{"formula": "CdSiCS", "sg": "P3m1", "xc": "PBEsol", "electron band mass [m0]": 0.32}
{"formula": "ZrTiN", "sg": "Pmn2_1", "xc": "PET-OMAD-S (machine-learned potential)", "B0 [GPa]": 181}
{"formula": "Sr2FeTeO6", "sg": "Fm-3m", "xc": "PBEsol", "magnetic moment [μB per atom]": 0.41}
{"formula": "rhombohedral Sb", "sg": "R-3m", "case": "-0.75% (10-10) biaxial strain", "xc": "r²SCAN", "remark": "doubtful: the k-mesh, or the interpolation on it, may be too coarse", "density of states within about 0.2 eV of the Fermi energy [states/eV per atom]": 0.075}
{"formula": "CdMgAuSn", "sg": "F-43m", "xc": "revPBE", "formation energy [eV atom⁻¹]": -0.10}
{"formula": "CaCu5-type LaCo5", "case": "+1.6% (11-20) biaxial strain", "xc": "PBEsol", "magnetic moment [μB per atom]": 1.13, "experimental value": "unstrained LaCo5 (CaCu5 type, P6/mmm): saturation moment per atom = 1.18 μB (4.2 K)"}
{"formula": "Cu3Au-type ScPt3", "xc": "PBEsol", "density of states within about 0.2 eV of the Fermi energy [states/eV per atom]": 0.673, "⟨vF⟩ [10⁵ m/s]": 3.918, "ħω_p (directional average) [eV]": 4.859, "bulk resistivity × MFP, directional mean [10⁻¹⁶ Ω m²]": 10.32}
{"formula": "MnS", "sg": "Fm-3m", "xc": "r²SCAN", "remark": "not the ground state", "magnetic moment [μB per atom]": 2.50}